Calculated properties

- Ba3SrNb2O9 (P-3m1), Sc substituting for Nb, 1 in 4: PBEsol net spin moment of the cell 1.984 μB, largest spin moment on one atom 0.458 μB